Computed values

crystal & symmetry & case & theory & valence band maximum below the vacuum level [eV] \\
\hline
BaLaSbO & P4/nmm & (001) slab & r2SCAN+rVV10 & 3.6 \\